According to LDA, Pca21-phase Hf0.5Zr0.5O2 with silicon on 3.12% of its cation sites and charge-uncompensated vacancies on 1.56% of its O sites (no applied stress, one SQS realization with cell contents Zr16Hf15SiO63) (remark: not checked against measurements) has a K_VRH of 208 GPa and a polycrystalline shear modulus in the Hill approximation of 107 GPa.

At the r2SCAN+rVV10 level, Cd-doped monoclinic ZrO2 (P21/c) with Cd on 9.38% of cation sites and charge-compensating vacancies on 4.69% of O sites (no applied stress, one SQS realization with cell contents Zr29Cd3O61) (remark: not checked against measurements) shows a K_VRH of 188 GPa and a polycrystalline shear modulus in the Hill approximation of 79 GPa.

According to r2SCAN+rVV10, Pca2₁ Hf0.5Zr0.5O2 with Gd on 12.5% and Ta on 12.5% of the cation sites (no applied stress, one SQS realization with cell contents Hf12Zr12Gd4Ta4O64) (remark: not checked against measurements) has a K_VRH of 199 GPa and a polycrystalline shear modulus in the Hill approximation of 104 GPa.

According to r2SCAN, ZrO2 in the polar orthorhombic Pca2_1 structure with La replacing 6.25% and Ga replacing 6.25% of the cations, charge-balanced by vacancies on 3.12% of the O sites (no applied stress, one SQS realization with cell contents Zr28La2Ga2O62) (remark: not checked against measurements; the polar phase is strongly distorted) has a K_VRH of 177 GPa and a polycrystalline shear modulus in the Hill approximation of 65 GPa.

According to r2SCAN+rVV10, Dy-doped monoclinic Hf0.5Zr0.5O2 (P21/c) with Dy on 12.5% of cation sites and charge-compensating vacancies on 3.12% of O sites (no applied stress, one SQS realization with cell contents Hf14Zr14Dy4O62) (remark: not checked against measurements) has a K_VRH of 184 GPa and a polycrystalline shear modulus in the Hill approximation of 89 GPa.

At the r2SCAN+rVV10 level, polar orthorhombic (Pca21) Hf0.5Zr0.5O2 with Al on 6.25% of the cation sites, compensating vacancies on 1.56% of the O sites and uncompensated vacancies on 1.56% of the O sites (stress-free, one quasi-random Hf15Zr15Al2O62 cell) (remark: not checked against measurements) shows a K_VRH of 197 GPa and a polycrystalline shear modulus in the Hill approximation of 91 GPa.

According to r2SCAN, polar orthorhombic (Pca21) ZrO2 with uncompensated vacancies on 1.56% of the O sites (stress-free, Zr32O63 cell) (remark: not checked against measurements) has a K_VRH of 202 GPa and a polycrystalline shear modulus in the Hill approximation of 106 GPa.

According to r2SCAN, Pca2₁ Hf0.5Zr0.5O2 with Ge on 6.25% and Ti on 6.25% of the cation sites (no applied stress, one SQS realization with cell contents Hf14Zr14Ge2Ti2O64) (remark: not checked against measurements; uncertain, as one strain is very soft) has a K_VRH of 117 GPa and a polycrystalline shear modulus in the Hill approximation of 69 GPa.